Computed values

Q: What does r2SCAN meta-GGA give for an O atom (bonded to 3 In and 1 Zn; to 4 In without the defect; 3.00 Å from the defect) at an O vacancy (charge +2; the missing O was bonded to 2 In and 2 Zn; nearest metals In at 2.0 Å, Zn at 2.5 Å, In at 2.6 Å, Zn at 3.1 Å and Zn at 3.3 Å) in low-density a-InGaZnO₄ model with ρ = 5.53 g·cm⁻³ (remark: such values missed their lab check; a learned potential made the glass; includes a lasting rearrangement of the glass)?
A: The C_Q (e²qQ/h) of ¹⁷O is 3.60 MHz and the η_Q is 0.45.

Task: estimate the HSE06 on r2SCAN geometries result for a Ga atom (bonded to 4 O; 3.53 Å from the defect) at interstitial H (charge +1; as a hydroxyl; nearest metals Zn at 2.5 Å, In at 2.7 Å, Zn at 2.7 Å, In at 2.8 Å and Zn at 2.8 Å) in a-InGaZnO (In:Ga:Zn = 3:1:1) (remark: such values missed their lab check; a learned potential made the glass).
Answer: C_Q (e²qQ/h) of ⁷¹Ga 17.2 MHz

Q: What does r2SCAN on r2SCAN+rVV10 geometries give for a surface N atom (bonded to H and Si, and to Hf of the adsorbate; donating an H bond to N; level with the adsorbate-free surface's top heavy atom) beside the adsorbed product of the step N-H* + HfCl4 → N-HfCl3* + HCl on β-Si₃N₄(10-10) surface with 4.5 NH₂ and 4.5 NH groups per nm² (areal coverage of 0.76 per square nanometer) (remark: the product may have lower forms)?
A: The Bader atomic charge q(N) in the electronic ground state is -1.78 e and the Q_Bader of N (final state, incl. core-hole charge) is -1.46 e.

Task: estimate the optB88-vdW//rev-vdW-DF2 result for MnP-type platinum silicide.
Answer: ΔH_f(298 K), harmonic approximation -0.584 eV atom⁻¹

Task: estimate the transition-state theory on ωB97M-V//r2SCAN+rVV10 result for the reaction Ru(tmm)(CO)3 → Ru(tmm)(CO)2* + CO (Ru(tmm)(CO)3 = tricarbonyl(trimethylenemethane)ruthenium) at a full inhibitor layer of (3-aminopropyl)triethoxysilane (bound by APTES + H* → SiC7H18NO2* + C2H6O; 1.4 per nm²) on amorphous SiO₂ with 4.1 OH/nm² (10 Pa gas pressure, 1.45 nm² cell) (remark: not checked against measurements; from a constrained structure, not a true saddle; one patch of a glass that a learned potential made; other bonds change too; the slab has a lower form; with estimated vibrations).
Answer: log10(r_net / s⁻¹) per site at 150 °C, competing reactions neglected -17.1, log10(r_net / s⁻¹) per site at 250 °C, competing reactions neglected -14.2 and log10(r_net / s⁻¹) per site at 350 °C, competing reactions neglected -12.2

Q: What does scalar-relativistic ωB97M-V give for the Na–Nb pair (neutral atoms, isolated) (spin-polarized (unrestricted), lowest state found) (remark: unlike r2SCAN's)?
A: The net number of unpaired electrons at 0.2 Å is 0.00, the net number of unpaired electrons at 1.1 Å is 0.00, the net number of unpaired electrons at 2 Å is 4, the net number of unpaired electrons at 2.2 Å is 4 and the net number of unpaired electrons at 2.4 Å is 4.

Task: estimate the r2SCAN with semicore states result for an O atom (bonded to 1 Ga and 3 Zn at 1.88 to 2.11 Å) in a-InGaZnO (In:Ga:Zn = 2:1:1) (melt-quench model no. 7, without defects) (remark: such values missed their lab check; a learned potential made the glass).
Answer: C_Q (e²qQ/h) of ¹⁷O 2.82 MHz

Q: What does r2SCAN + Boltzmann transport with a constant mean free path give for rutile tantalum dioxide (P4₂/mnm) (r²SCAN geometry) (remark: this method missed its lab check; the lattice has imaginary phonons at 295 K in one or more functionals; so anisotropic that a polycrystal's value can lie far from the mean)?
A: The apparent carrier concentration from the magnitude of the mean Hall coefficient at 295 K is 2.31 ×10²² cm⁻³ and the Hall mobility per nanometre of carrier mean free path (T = 295 K) is 2.21 cm² V⁻¹ s⁻¹.

Q: What does HSE06 hybrid DFT give for Si on Hf's site in HfZrO4 (Pc) (polar orthorhombic phase, Hf and Zr in alternate (001) planes, charge -1, spin 1/2, about C1 symmetry, nucleus: O with 1 Si at 1.67 Å, 1 Hf at 2.17 Å and 1 Zr at 2.24 Å, 1.67 Å from the atom with the most spin)?
A: The smallest-magnitude principal value of the ¹⁷O hyperfine tensor is -55.9 MHz, the ¹⁷O A-tensor eigenvalue of intermediate magnitude is -56.9 MHz, the largest-magnitude principal value of the ¹⁷O hyperfine tensor is -88.4 MHz and the A_iso^core(¹⁷O) is 7.44 MHz.

Q: What does r2SCAN+rVV10 give for (C_Se–V_Se) pair, both in one Se plane, in free-standing trigonal-prismatic (2H) monolayer WSe₂ (remark: such values missed their lab check)?
A: The E(1+/0) - E_VBM is -0.27 eV, the E_CBM - E(1+/0) is 1.97 eV, the ε(+1/0) − E_vac is -5.62 eV, the E(0/1-) - E_VBM is 0.97 eV, the E_CBM - E(0/1-) is 0.73 eV and the ε(0/-1) − E_vac is -4.37 eV.

Task: estimate the RPBE//rev-vdW-DF2 result for Rh(acetylacetonato)3 on (111)-oriented Rh with predeposited H at an areal density of 5.1 atoms/nm² (1.57 nm² cell, acac: acetylacetonate) (remark: the same calculation in rev-vdW-DF2 missed its lab check on clean surfaces).
Answer: adsorbate binding energy (negative = attractive) 1.75 eV and adsorption energy penalty vs. the clean surface (positive = weaker binding) 0.20 eV

Q: What does RPBE//rev-vdW-DF2 give for Ti(cyclo[CCHCHCHCH])(N(CH3)2)3 adsorbed on Si-terminated TiSi(210) (axes b < c < a) (remark: the same calculation in rev-vdW-DF2 missed its lab check)?
A: The E_f (vs. Ti(s), CH₄(g), NH₃(g), H₂(g)) is 12.29 eV.

Q: What does r2SCAN (VASP) give for Y on In's site at the intrinsic stacking fault on (111) in InP (F-43m) (charge 0, relative to its site in the bulk) (remark: not checked against measurements)?
A: The site energy ΔE in a hexagonal (h) stacking environment, 0.4 Å from the centre of the planar defect towards the cation-terminated face is -0.096 eV, the segregation energy E_seg (negative if favourable) in locally hexagonal stacking, 3.0 Å from the fault centre on the anion-face side is -0.051 eV, the segregation energy in a cubic-stacked layer 3.9 Å from the fault centre towards the cation face is -0.053 eV and the segregation energy in a cubic-stacked layer 10.7 Å from the fault centre towards the cation face is 0.000 eV.

Task: estimate the transition-state theory with Eckart tunneling on ωB97M-V//ωB97X-D3(BJ) result for the gas-phase reaction Hf(N(CH3)2)3Cp + C6H5OH → Hf(OC6H5)(N(CH3)2)3 + CpH (second reactant: a molecular model of a phenolic hydroxyl; surface modeled: an oxidised carbon mask, or a resist) (remark: not checked against measurements).
Answer: log₁₀ of the rate coefficient in cm³ molecule⁻¹ s⁻¹ at 100 °C in the high-pressure limit -23.1, log₁₀ of the rate coefficient in cm³ molecule⁻¹ s⁻¹ at 200 °C in the high-pressure limit -21.7, log₁₀ of the rate coefficient in cm³ molecule⁻¹ s⁻¹ at 300 °C in the high-pressure limit -20.8 and log₁₀ of the rate coefficient in cm³ molecule⁻¹ s⁻¹ at 400 °C in the high-pressure limit -20.1

Q: What does ωB97X-D3(BJ) give for the transition state of the gas-phase silylation Pt(CH3)2(cod) + SiH4 → Pt(SiH3)(CH3)(cod) + CH4 (singlet path, step 2 of 2; cod: 1,5-cyclooctadiene)?
A: The bond order (Mayer) of the longer extra carbon–silicon bond joining the two reactants is 0.12 and the sum of Hirshfeld charges on the atoms of the first reactant is 0.19 e.

Q: What does r2SCAN on r2SCAN+rVV10 geometries give for the reaction Al-O + H2O → Al-OH + H-O of one molecule with one Al-O bond in non-crystalline Al₃O₃N (for a single 1.74 Å bond selected for its low transition-state energy, attacked Al coordinated by 3 O and 1 N, leaving O by 3 Al at 117° and 126° to that bond) (remark: the same calculation in r2SCAN+rVV10 missed its lab check on reaction energies; a learned potential made the glass; other bonds change too; the search is unsure in glasses with a metal; the attacked bond doesn't fully break)?
A: The reaction energy ΔE referenced to the isolated molecule and the bare glass, negative if favorable is 0.30 eV.

Task: estimate the transition-state theory on optB88-vdW//r2SCAN+rVV10 result for bis(ethylcyclopentadienyl)ruthenium adsorbed on a full inhibitor layer of ethanol (bound by EtOH + OH* → C2H5O* + H2O; 4.7 per nm²) on amorphous Ta₂O₅ with 4.7 OH/nm² (A = 1.27 nm² per cell) (remark: not checked against measurements; one patch of a glass that a learned potential made; the slab has a lower form; with estimated vibrations).
Answer: base-10 logarithm of the rate constant for desorption of the intact molecule in s⁻¹ at 150 °C 9.4, base-10 logarithm of the rate constant for desorption of the intact molecule in s⁻¹ at 250 °C 11.1 and base-10 logarithm of the rate constant for desorption of the intact molecule in s⁻¹ at 350 °C 12.3

Q: What does B2GP-PLYP-D3(BJ)//ωB97X-D3(BJ) give for the gas-phase reaction e + MnS → S⁺ + Mn + 2e (remark: not checked against measurements)?
A: The thermochemical threshold at 0 K is 12.92 eV.

Q: What does r2SCAN+rVV10 give for lone ruthenium atom on a free-standing one-layer 1T-SnS₂ membrane with one missing S atom in the top face (at the energy maximum along the penetration reaction coordinate)?
A: The z coordinate relative to the sheet's mid-plane is 0.57 Å, the Bader charge of Ru is 0.01 e, the Hirshfeld magnetic moment of Ru is 0.00 Bohr magnetons, the total spin magnetic moment is 0 Bohr magnetons, the shortest ruthenium–sulfur distance is 2.21 Å and the shortest ruthenium–tin distance is 2.51 Å.

Task: estimate the optB88-vdW//rev-vdW-DF2 result for the reaction Ru(acac)3* → Ru(acac)2* + acac* on Al-terminated RuAl(100) (acac: acetylacetonate) (remark: this method puts whole depositions too far uphill).
Answer: reaction energy E_rxn, non-interacting separate adsorbates -4.34 eV

Q: What does r2SCAN molecular dynamics give for a primary knock-on carbon atom in SiC (silicon carbide) (F-43m) (PKA bonded to 4 Si, 184-atom supercell, T = 0 K, recoil about 3° off [-1-1-1] and 3° from the direction to a bonded neighbor, impact parameter 0.1 Å with the Si atom 1.9 Å ahead, single trajectory at a PKA energy of 46.9 eV)?
A: The kinetic energy of the primary knock-on atom at 24.18 fs is 6.56 eV, the kinetic energy of the primary knock-on atom at 36.8 fs is 0.72 eV, the kinetic energy of the primary knock-on atom at 54.84 fs is 0.15 eV, the kinetic energy of the primary knock-on atom at 81.18 fs is 0.93 eV, the kinetic energy of the primary knock-on atom at 120.77 fs is 1.62 eV and the kinetic energy of the primary knock-on atom at 182.19 fs is 0.87 eV.

Q: What does r2SCAN with a full core hole give for an O atom (neighbours Zn at 1.96 Å (which has 4 O), In at 2.08 Å (6 O), In at 2.17 Å (5 O), Zn at 2.31 Å (5 O); 2.68 Å from the defect) at an O vacancy (charge 0; the missing O was bonded to 2 In and 1 Zn; nearest metals In at 1.7 Å, Zn at 1.7 Å, In at 1.8 Å, Zn at 3.4 Å and Zn at 3.5 Å) in amorphous In-Zn-O with In:Zn = 1:1 (convolved with a 1 eV broadening function, energies calibrated on the observed peak of ZnO) (remark: not checked against measurements; a learned potential made the glass)?
A: The O K-edge absorption cross section at the 1st of 4 peaks is 0.82 Mb, the maximum cross-section σ_max of O K-edge absorption peak 2 of 4 is 0.72 Mb, the O K-edge XANES intensity at the top of peak 3 of 4 (as a cross section) is 0.76 Mb and the photoabsorption cross-section σ at O K-edge peak 4 of 4 is 0.44 Mb.

Q: What does optB88-vdW//rev-vdW-DF2 give for the reaction 3/2 Co(s) + O2(g) → 1/2 Co3O4(s) (remark: not checked against measurements)?
A: The reaction energy without zero-point or thermal corrections is -4.46 eV, the ΔG_rxn (200 °C, each gas at 1 bar) is -3.46 eV, the ΔG_rxn (300 °C, each gas at 1 bar) is -3.26 eV and the ΔG_rxn (400 °C, each gas at 1 bar) is -3.07 eV.

Task: estimate the PBEsol ΔSCF on r2SCAN geometries result for Sb on B's site in cubic BAs (F-43m) (charge 0, atom: As with 3 B at 2.03 to 2.05 Å and 1 Sb at 2.51 Å, 2.5 Å from the defect) (remark: such values missed their lab check; less sure, as charge may have moved towards the hole).
Answer: change in arsenic 3d binding energy from its perfect-crystal value -0.12 eV

Q: What does DFT-LDA give for La-doped rocksalt Al₀.₈₃Sc₀.₁₇N with 8.33% of the cation sites substituted (no applied stress, one SQS realization with cell contents Al₃₆Sc₈La₄N₄₈) (remark: not checked against measurements)?
A: The a is 4.244 Å.

Q: What does scalar-relativistic r2SCAN give for the Na–Si pair (neutral atoms, isolated) (most stable electronic state found)?
A: The E(HOMO) at a distance of 1.4 Å is -3.94 eV, the E(HOMO) at a distance of 1.5 Å is -3.94 eV, the E(HOMO) at a distance of 1.6 Å is -3.96 eV, the E(HOMO) at a distance of 1.8 Å is -4.07 eV, the E(HOMO) at a distance of 2 Å is -4.20 eV and the E(HOMO) at a distance of 2.2 Å is -4.06 eV.

Q: What does LDA on r2SCAN+rVV10 geometries give for an m-HfO₂ (-111) slab in vacuum (P21/c, 6 cation layers) (clean film with 2 In on the Hf sublattice and 1 O vacancy per cell (A = 44 Å²), In in the second-outermost cation layer) (remark: the same calculation in r2SCAN+rVV10 missed its lab check)?
A: The segregation energy from the film's middle (negative if favorable) is -0.077 eV per In.

Task: estimate the rev-vdW-DF2 result for V substituting for Mo in a free-standing 2H-MoSe₂ monolayer.
Answer: equilibrium charge state at midgap -1 e

Task: estimate the ωB97M-V//ωB97X-D3(BJ) result for the electron-induced loss of a singly charged hydrogen cation from gas-phase WH₂F₃ leaving neutral WHF₃ and 2 free electrons (remark: not checked against measurements).
Answer: thermochemical threshold at 0 K 15.56 eV

Q: What does RPBE//rev-vdW-DF2 give for HF* → F* + H* on Si/Ti-terminated Ti₅Si₃(0001) (remark: the program warned about an electronic state)?
A: The E_a from the adsorbed reactant is 0.05 eV and the apparent activation barrier, referenced to the gas-phase reactant is -0.21 eV.

Q: What does RPBE//rev-vdW-DF2 give for the (102) surface of Rh₂Si (Pnma) (outer planes as cut: Rh/Rh/Rh/Rh at depths of 0.0/0.4/0.6/0.7 Å, axes: 5.5 × 3.9 × 7.4 Å) (remark: not checked against measurements)?
A: The surface energy (at mid-range chemical potentials) is 2.27 J/m².

Q: What does r2SCAN+rVV10 give for substitutional Ta on the B site (Ta_B) in freestanding monolayer h-BN (remark: depends on the cell's size; not checked against measurements)?
A: The neutral defect formation energy referenced to bcc Ta and α-B is 6.47 eV.